DFT results

crystal; symmetry; system; theory; computed minimum direct energy gap [eV]
Ca₂Si₃O₈; C2/m; fixed Ca₂Ge₃O₈ cell; TPSS; 4.405